CV₂Zn (R3m, No. 160) | r2SCAN | interband ε2 (3 eV) 14 | interband ε2 (5 eV) 9.9
AsMgPSr₂ (Cmc2₁, No. 36) | r²SCAN+rVV10 | gap slope with pressure -20.9 meV/GPa | calculated gap slope with log volume 0.97 eV | hydrostatic bulk modulus 46.4 GPa